Calculated properties

dissociation of adsorbed SiBr2I into adsorbed SiBr2 and adsorbed I on the Si-terminated (021) surface of C49-TiSi2 (indexed with a < c < b)
functional: r2SCAN+rVV10//rev-vdW-DF2
remark: not checked against measurements; the surface itself rearranges; a bond is so stretched that an adsorbate may be little more than its pieces
reaction energy (each species adsorbed separately): -0.82 eV

MoCl4(a) + Si(a) → MoCl3(a) + SiCl(a) on Mo3Si(110) (Si-terminated)
functional: optB88-vdW//rev-vdW-DF2
remark: this method puts whole depositions too far uphill
reaction energy (each species adsorbed separately): -0.33 eV

amorphous HfO2 with 6.7 OH per nm², reaction O-H* + HfCl4 → O-HfCl3* + HCl at a full inhibitor layer of butanethiol (bound by BuSH + OH* → C4H9S* + H2O; 3.3 per nm²), less one molecule per cell,, 1.19 nm² cell
functional: optB88-vdW//r2SCAN+rVV10
remark: not checked against measurements; one patch of a glass that a learned potential made; the separated products may be too high
reaction energy (from the separated reactants to the separated products): -0.71 eV

scission of surface-bound CH2NH into surface-bound CH2 and NH on the Co/Si termination of CoSi(100)
functional: RPBE//rev-vdW-DF2
remark: not checked against measurements
reaction energy (each species adsorbed separately): 0.35 eV

the reaction Si2H6* + I* → SiH3SiH2* + HI* on Si-terminated NbSi2(10-12)
functional: rev-vdW-DF2
remark: not checked against measurements
reaction energy (each species adsorbed separately): 0.75 eV

the reaction Al(C2H5)(acac)* → Al(C2H5)* + acac* on Al/Ir-terminated IrAl(110), acac: acetylacetonate
functional: RPBE//rev-vdW-DF2
remark: this method puts whole depositions too far uphill
reaction energy (each species adsorbed separately): 0.57 eV

scission of surface-bound Al(CH3)3 into surface-bound Al(CH3)2 and CH3 on the Al/Co termination of CoAl(110)
functional: RPBE//rev-vdW-DF2
remark: this method puts whole depositions too far uphill
reaction energy (each species adsorbed separately): -0.69 eV

conversion of the ring substituent C(CH2)(CH3) to C(CH)(CH3) in adsorbed cyclo[C(C(CH2)(CH3))CHCHC(CH2)CHCH] by O*, with formation of OH*, on Ru(0001)
functional: rev-vdW-DF2
remark: not checked against measurements
reaction energy (each species adsorbed separately): 0.51 eV

amorphous phase of Al2O3, reaction Al-O + HCl → Al-Cl + H-O of one molecule with one Al-O bond, single 1.77 Å bond picked for low TS energy, attacked Al 4-fold coordinated by O, leaving O 3-fold coordinated by Al with its other bonds at 91° and 138° to this one
functional: r2SCAN+rVV10
remark: this method missed its lab check on reaction energies; a learned potential made the glass; other bonds change too; the search is unsure in glasses with a metal; the molecule falls apart with next to no barrier; the attacked bond doesn't fully break
reaction energy (from the free gas and the empty glass, negative if favourable): -0.20 eV

otherwise H-passivated 4H-SiC(000-1) surface with bilayer-high steps, reaction SiCl2(g) → SiCl2* (addition to dangling bonds; the Si atom bridges the two sites) at an atom of a step's edge and the lower terrace's nearest (bare Si and bare C), lateral cell area of 2.62 nm²
functional: rev-vdW-DF2//r2SCAN+rVV10
remark: not checked against measurements
reaction energy (from the separated reactants to the product): -3.87 eV

reaction Mo(EtCp)2* → Mo(EtCp)* + (EtCp)* on Mo(110)
functional: optB88-vdW//rev-vdW-DF2
remark: this method puts whole depositions too far uphill
reaction energy (each species adsorbed separately): 0.08 eV

a-TiO2 slab with 4.1 surface OH per nm², reaction [C2H5O]* + MoO2Cl2 → Cl* + [C2H5O]MoO2Cl at a full inhibitor layer of ethanol (bound by EtOH + OH* → C2H5O* + H2O; 4.1 per nm²), slab cell with a surface area of 1.46 nm²
functional: HSE06-D3(BJ)//r2SCAN+rVV10
remark: not checked against measurements; in the adsorbed product the ligand only bridges to the surface; one patch of a glass that a learned potential made
reaction energy (from the separated reactants to the adsorbed products): -0.90 eV